Q: What does DFT-LDA give for Ge2Si (space group #119) (-2% biaxial strain in the (110) plane)?
A: The strain-induced change in total energy is 8.293 meV per atom and the average in-plane stress (σxx + σyy)/2 (tensile > 0) is -3.154 GPa.

Q: What does GGA-PBEsol give for Ba2TiSnO6 (space group #99) (+1.5% uniaxial strain along [110])?
A: The strain-induced change in total energy is 2.014 meV per atom and the uniaxial stress (tension positive) is 3.295 GPa.

Task: estimate the GGA-PBE result for Mg2ScGa3O8 (space group #8) (+1.5% biaxial strain in the (001) plane, other dimensions held).
Answer: strain-induced change in total energy 4.892 meV per atom and average in-plane stress (σxx + σyy)/2 (tensile > 0) 4.753 GPa

Task: estimate the PET-MAD-S 1.6 (machine-learned potential) result for ordered Na0.5Li0.5Cl (space group #123) (-3% biaxial strain in the (001) plane).
Answer: strain-induced change in total energy 8.836 meV per atom and average in-plane stress (σxx + σyy)/2 (tensile > 0) -2.601 GPa

Q: What does GGA-PBE give for Mg3SnSi2N6 (space group #157) (+2% biaxial strain in the (11-20) plane, other dimensions held)?
A: The strain-induced change in total energy is 9.122 meV per atom and the average in-plane stress (σxx + σyy)/2 (tensile > 0) is 5.972 GPa.

Task: estimate the PET-OMAD-S (machine-learned potential) result for ordered In0.8Al0.2As (space group #8) (+1.5% uniaxial strain along [010]).
Answer: strain-induced change in total energy 1.350 meV per atom and uniaxial stress (tension positive) 1.049 GPa

Q: What does PET-OMat-S (machine-learned potential) give for CuMnSb (space group #119) (-2% uniaxial strain along [110])?
A: The strain-induced change in total energy is 1.095 meV per atom and the uniaxial stress (tension positive) is -0.936 GPa.

Task: estimate the PET-MAD-S 1.6 (machine-learned potential) result for Hf4Co7Ge6 (space group #229) (-3% biaxial strain in the (001) plane).
Answer: strain-induced change in total energy 27.64 meV per atom and average in-plane stress (σxx + σyy)/2 (tensile > 0) -11.17 GPa

Q: What does MACE-MPA-0 (machine-learned potential) give for In3Te2S (space group #164) (+1.5% biaxial strain in the (0001) plane, other dimensions held)?
A: The strain-induced change in total energy is 3.232 meV per atom and the average in-plane stress (σxx + σyy)/2 (tensile > 0) is 1.184 GPa.

Q: What does SevenNet-0 (machine-learned potential) give for TiO2 (space group #181) (-1% biaxial strain in the (0001) plane)?
A: The strain-induced change in total energy is 0.612 meV per atom and the average in-plane stress (σxx + σyy)/2 (tensile > 0) is -0.502 GPa.

Task: estimate the PET-OMat-S (machine-learned potential) result for Ruddlesden-Popper Sr2ZrO4 (-4.5% biaxial strain in the (001) plane, other dimensions held).
Answer: strain-induced change in total energy 66.45 meV per atom and average in-plane stress (σxx + σyy)/2 (tensile > 0) -16.98 GPa

Task: estimate the GGA-PBE result for tetragonal HfO2 (-3% biaxial strain in the (110) plane, other dimensions held).
Answer: strain-induced change in total energy 31.59 meV per atom and average in-plane stress (σxx + σyy)/2 (tensile > 0) -15.91 GPa

Q: What does r2SCAN meta-GGA give for Cd4Hg2SeS5 (space group #156) (+4.5% biaxial strain in the (11-20) plane, other dimensions held)?
A: The strain-induced change in total energy is 39.13 meV per atom and the average in-plane stress (σxx + σyy)/2 (tensile > 0) is 4.843 GPa.

Task: estimate the MACE-MPA-0 (machine-learned potential) result for InGa2As2Sb (space group P3m1) (-2.4% uniaxial strain along [1-100]).
Answer: strain-induced change in total energy 2.486 meV per atom and uniaxial stress (tension positive) -1.176 GPa

Q: What does GGA-PBEsol give for antifluorite Be2C (+3% uniaxial strain along [110], other dimensions held)?
A: The strain-induced change in total energy is 8.904 meV per atom and the uniaxial stress (tension positive) is 13.77 GPa.

Q: What does DFT-LDA give for GeGa2Te4 (space group #166) (+2.4% biaxial strain in the (0001) plane, other dimensions held) (remark: doubtful)?
A: The strain-induced change in total energy is 10.94 meV per atom.